DFT results

N-terminated ε-TaN(10-11) with one Ta atom 0.6 Å below the surface replaced by B, optimized geometry has B off its nominal site / rev-vdW-DF2 / shortest B–Ta distance 2.31 Å